DFT results

Calculations on an O atom (bonded to 3 In and 1 Zn; 3.69 Å from the defect) at interstitial H (charge -1; as H on metal; nearest metals Zn at 1.6 Å, In at 2.0 Å, Zn at 3.2 Å, Zn at 3.3 Å and In at 3.7 Å) in InGaZnO4 (amorphous, low density, 5.53 g/cm³) with r2SCAN meta-GGA (remark: not checked against measurements; a learned potential made the glass; usually not the lowest form at this charge; without the cell's charged background, about 0.2 eV higher per unit of positive charge; with the core hole its sign may differ) yield an initial-state O 1s binding-energy shift (relative to its element's mean in the defect-free film) of 0.20 eV and an initial-state O 1s binding-energy shift (relative to the same atom without the defect) of -0.07 eV.